Computed values

fcc CrH<sub>2</sub> / LDA (remark: not the ground state) / formation energy from the elements -0.13 eV/atom
cubic La<sub>2</sub>BiTiO<sub>6</sub> (Fm-3m) / LDA / formation energy from the elements -2.75 eV/atom
tetragonal PtGe<sub>3</sub>Se<sub>3</sub>Te (P4/mmm) / PBE (remark: doubtful: it includes the strain energy of another functional's geometry) / formation energy from the elements -0.09 eV/atom
trigonal ordered SnS<sub>1.5</sub>Se<sub>0.5</sub> (P3m1) / LDA (remark: doubtful: it includes the strain energy of another functional's geometry) / formation energy from the elements -0.45 eV/atom
tetragonal Sn<sub>2</sub>BiNbO<sub>6</sub> (P4/mmm) / PBE / formation energy from the elements -1.42 eV/atom
TiNiSi4 (R-3m) / LDA (remark: doubtful: it includes the strain energy of another functional's geometry) / formation energy from the elements -0.43 eV/atom
K2AuF4 (C2/m) / PBE / formation energy from the elements -1.91 eV/atom
tetragonal Ni<sub>2</sub>BiBr (P-4m2) / PBE / formation energy from the elements 0.20 eV/atom
HfTiVN3 (P3m1) / LDA / formation energy from the elements -1.90 eV/atom
KBe3NiF9 (P-6c2) / PBE+U / formation energy from the elements -3.27 eV/atom
cubic ordered NaI<sub>0.75</sub>Cl<sub>0.25</sub> (Pm-3m) / PET-MAD-S 1.6+D3(BJ) (machine-learned potential) / formation energy from the elements -1.77 eV/atom
spinel CdY<sub>2</sub>S<sub>4</sub> / PET-MAD-S 1.6+D3(BJ) (machine-learned potential) / formation energy from the elements -2.05 eV/atom